Simulation summary

Compound; Space group; Functional; Result
BiInMoO6; P-31c; r2SCAN shifted to the HSE06 gap; "n(0) 2.58; clamped-ion dielectric permittivity ε(∞) 6.68; index of refraction at 589 nm 2.91; Δn(λ → ∞) 0.022; birefringence Δn at 589 nm 0.045; direct absorption onset at α = 1 μm⁻¹ 2.50 eV"
C6H2NF5; #9; r2SCAN+rVV10 shifted to the HSE06 gap; "n(0) 1.69; clamped-ion dielectric permittivity ε(∞) 2.87; index of refraction at 589 nm 1.73; Δn(λ → ∞) 0.421; birefringence Δn at 589 nm 0.469; Abbe number 25"
Cl6InPbV; #149; r2SCAN+U+rVV10 shifted to the HSE06 gap; "n(0) 2.00; clamped-ion dielectric permittivity ε(∞) 4.00; index of refraction at 589 nm 2.08; Δn(λ → ∞) 0.076; birefringence Δn at 589 nm 0.009; direct absorption onset at α = 1 μm⁻¹ 1.85 eV"
Cl5MnPb; #15; r2SCAN+U+rVV10 shifted to the HSE06 gap; "n(0) 2.05; clamped-ion dielectric permittivity ε(∞) 4.21; index of refraction at 589 nm 2.19; Δn(λ → ∞) 0.260; birefringence Δn at 589 nm 0.373; direct absorption onset at α = 1 μm⁻¹ 2.37 eV"
zircon-type HoO4V; -; r2SCAN shifted to the HSE06 gap; "n(0) 2.04; clamped-ion dielectric permittivity ε(∞) 4.14; index of refraction at 589 nm 2.09; Δn(λ → ∞) 0.171; birefringence Δn at 589 nm 0.186; Abbe number 29"
Al2Cl8InLi; #164; r2SCAN+rVV10 shifted to the HSE06 gap; "n(0) 1.68; clamped-ion dielectric permittivity ε(∞) 2.83; index of refraction at 589 nm 1.71; Δn(λ → ∞) 0.022; birefringence Δn at 589 nm 0.022; Abbe number 32"
Na2Sr3CeS6; C2/m; r2SCAN+rVV10 shifted to the HSE06 gap; "n(0) 2.20; clamped-ion dielectric permittivity ε(∞) 4.86; index of refraction at 589 nm 2.40; Δn(λ → ∞) 0.048; birefringence Δn at 589 nm 0.077; direct absorption onset at α = 1 μm⁻¹ 2.63 eV"
InNiO6Te; #102; r2SCAN+U shifted to the HSE06 gap; "n(0) 2.52; clamped-ion dielectric permittivity ε(∞) 6.34; index of refraction at 589 nm 2.86; Δn(λ → ∞) 0.497; birefringence Δn at 589 nm 0.870; direct absorption onset at α = 1 μm⁻¹ 1.76 eV"